Calculations on the Nb_Hf-Si_Hf associate in monoclinic hafnium(IV) oxide [P2_1/c] (total spin moment of 1 μB in the -2 charge state and 2 μB in the -3 charge state) with r2SCAN meta-GGA (remark: may be a broken-symmetry spin state; the pair isn't bound at some charges; this method missed its lab check) yield a transition level above valence band (-2/-3) of 4.52 eV and a transition level below conduction band (-2/-3) of 0.06 eV.
Calculations on the Al_Si-Si_C associate in 4H-carborundum (on the quasi-cubic site of C and the quasi-cubic site of Si, net spin 1 μB at charge 0 and 0 μB at charge -1) with HSE06 hybrid DFT (remark: the pair isn't bound at some charges) yield a transition level above valence band (0/-1) of 1.44 eV and a transition level below conduction band (0/-1) of 1.70 eV.